Simulation summary

(0001) TaW2Mo2 surface (R-3m), 4.6 Å slab by HSE06 (remark: doubtful: it includes the strain energy of another functional's geometry) → γ_surf 3.22 J/m²
(110) TiTe4 surface (P4/mcc), 18.2 Å slab by mBEEF (remark: doubtful: it includes the strain energy of another functional's geometry) → γ_surf 0.13 J/m²
(110) TaCuZn2 surface (P4mm), 7.9 Å slab by vdW-DF-cx → γ_surf 2.39 J/m²
K2NaNbSe4 (I-42m), (001) surface, 10.9 Å film by LDA (remark: doubtful: it includes the strain energy of another functional's geometry) → γ_surf 0.33 J/m²
(11-20) BaSrCl4 surface (R-3m), 7.5 Å slab by PBEsol → γ_surf 0.30 J/m²
(110) Y3Rh2In surface (P4/mmm), 4.8 Å slab by HSE06 (remark: doubtful: it includes the strain energy of another functional's geometry) → γ_surf 1.03 J/m²
(100) Ba2O surface (P4/nmm), 5.1 Å slab by PBEsol → γ_surf 0.25 J/m²
(100) Ba2Bi surface (I4/mmm), 5.2 Å slab by r2SCAN → γ_surf 0.33 J/m²